crystal & system & theory & remark & result \\
\hline
w-GaN:B with B at 16.7% of cation sites & (0001)-oriented film at +1% epitaxial strain, biaxial, one Ga40B8N48 special quasirandom structure, uniform switching through the hexagonal layered (h-BN-type) phase & DFT (LDA) & not checked against measurements & barrier height for polarization switching 413.9 meV per formula unit; energy difference between the reversed and initial states at fixed dopant positions 2.5 meV per formula unit \\
SiF2* on the Ni-terminated δ-Ni2Si(100) surface (axes b < a < c) & - & detailed balance with unit sticking on r2SCAN+rVV10//rev-vdW-DF2 & the same calculation in rev-vdW-DF2 missed its lab check on binding energies & log10(k_des/s⁻¹) at 200 °C -11.5; log10(k_des/s⁻¹) at 300 °C -6.6; log10(k_des/s⁻¹) at 400 °C -3.3 \\
Si (001) (2×1 phase, H-capped elsewhere) & band of the antisymmetric Si-H stretch of SiH3 bonded to Si (2 modes per cell) at the reacting site after the step Si2H6(g) → Si2H5* + H* (at the two atoms of one dimer (bare Si and bare Si)), cell area 2.4 nm² & rev-vdW-DF2 & the product may have lower forms & mean bond distance of the stretching bonds 1.496 Å \\
+2 charged peroxide defect (self-trapped holes) in amorphous InGaZnO4 with a low density of 5.53 g cm⁻³ & located within a few Å of an O atom contributing to the VBM, whose bonds were originally 1.89 and 1.91 Å to Zn and 2.13 Å to In & DD-PBE0 & a learned potential made the glass; not checked against measurements, and a related check on crystals missed; one site in one model & (0/2+) level's depth below the conduction band minimum 2.28 eV; (0/2+) level relative to the valence band maximum 1.21 eV \\
otherwise H-covered Si(001)-2×1 & reaction Ge2H6(g) → Ge2H5* + H* (dissociative adsorption; Ge2H5 goes to the Ge atom and H to the Si atom) at the two atoms of one dimer (bare Si and bare Ge), 2.36 nm² cell & r2SCAN+rVV10 & - & d(Ge–Ge) at the TS (bond formed) 2.99 Å; transition-state interatomic distance of the H–Si bond made in the reaction 1.58 Å; transition-state interatomic distance of the Ge–H bond broken in the reaction 1.88 Å; lower bound on the imaginary vibrational wavenumber of the transition state 143 cm^-1 \\
gas-phase dissociation PMe2(NEt2) → PMe(NEt2) + CH3 & - & PBE0-D3(BJ)//ωB97X-D3(BJ) & not checked against measurements & BDE at 0 K 2.84 eV \\
AlH2⁺ + Cl + 2e⁻ channel in electron ionization of gaseous AlH2Cl & - & B2GP-PLYP-D3(BJ)//ωB97X-D3(BJ) & not checked against measurements & thermochemical threshold E_th(0 K) 12.14 eV \\
w-Al0.67Sc0.33N:Lu with Lu at 2.08% of cation sites & relaxed lattice parameters and positions (zero stress), one Al31Sc16LuN48 SQS, no configurational averaging & DFT-PBEsol & the same calculation in r2SCAN+rVV10 missed its lab check & ε_xx^∞ (x ⊥ c) 5.47; ε∞ (E ∥ c) 5.77 \\
free-standing (101) slab of polar orthorhombic (Pca21) Hf0.5Zr0.5O2 with 8 cation layers & polarization along the c axis, alternating Hf/Zr layers, coverage of 4 H2O per 37 Å² on each surface & r2SCAN on r2SCAN+rVV10 geometries & the same calculation in r2SCAN+rVV10 missed its lab check; includes the effect of the field from its faces' net charge; it may have no barrier to the lower form; only metastable & reaction energy per H2O taken up by the bare film (negative if exothermic) -1.321 eV \\
tetragonal P42/nmc HfO2 with Al substituting 6.25% of the cation sites and charge-compensating vacancies on 1.56% of the O sites & on a (111) polar-phase template at 0% epitaxial strain, in its own energetically favored orientation, one Hf30Al2O63 quasirandom configuration & DFT-PBEsol & the same calculation in r2SCAN+rVV10 missed its lab check; the tetragonal cell is distorted, and is tetragonal only on average & energy relative to the polar o-phase (Pca2_1) film 21.9 meV per formula unit \\
La on Hf's site in a stack of orthorhombic Hf0.5Zr0.5O2 between W(001) electrodes & 2.4 Å from the electrode's outer plane at interface 1, at a site bonded to 6 O, 7.5×10¹³ per cm² & DFT-r2SCAN & one site in one model; includes another atom's leaving its site; only its sign was checked against measurements & shift in electron barrier height (positive if the EWF increases) 0.05 eV \\
reaction HfCl3(NSi2H6)(g) + e⁻ → HfCl3(g) + NSi2H6⁻(g) & - & PBE0-D3(BJ)//ωB97X-D3(BJ) & not checked against measurements & thermochemical threshold E_th(0 K) 2.05 eV \\
α-dibismuth tritelluride & fluorine replacing tellurium (FTe), Wyckoff site 3a, coordination number 6 with Bi ligands, mean distance 3.27 Å, each chemical potential equal to the energy per atom of the pure element & r2SCAN+rVV10 with HSE06 band edges & not checked against measurements & formation energy with the Fermi level at midgap -2.02 eV; ground-state defect charge for E_F − E_V = E_g/2 1 e \\
the reaction Ir(acac)(CO)2* → Ir(acac)(CO)* + CO* on Ir(111) precovered with 6.2 CH3 per nm² & 1.61 nm² cell, acac: acetylacetonate & harmonic transition-state theory on r2SCAN+rVV10//rev-vdW-DF2 & the same calculation in rev-vdW-DF2 missed its lab check on clean surfaces' barriers; may be too fast, as any rise to the separated fragments isn't counted & decadic logarithm of the forward rate coefficient in s⁻¹ at 200 °C 8.5; decadic logarithm of the forward rate coefficient in s⁻¹ at 300 °C 9.3; decadic logarithm of the forward rate coefficient in s⁻¹ at 400 °C 9.9; log10 of the reactive sticking coefficient at 300 °C, neglecting site blocking by the layer 0.0 \\
gaseous GeMe2F2⁺ & doublet, cation of: difluorodimethylgermane & ωB97X-D3(BJ) & - & shortest distance from the central germanium atom to a ligand carbon atom 1.921 Å; largest Ge–C separation between centre and ligand 2.242 Å; Ge–F distance (center to ligand) 1.692 Å; bond angle ∠(C–Ge–C) 107 °; smallest ∠(C–Ge–F) 97 °; largest C–Ge–F bond angle 120 ° \\
WI3 on the (110) surface of tungsten & - & optB88-vdW//rev-vdW-DF2 & the same calculation in rev-vdW-DF2 missed its lab check; a bond is so stretched that an adsorbate may be little more than its pieces; some starts fell apart, so it may be short-lived & ΔE_ads (negative for stable adsorption) -7.21 eV; reaction energy of formation from solid tungsten, gaseous HI and gaseous H2 -5.61 eV \\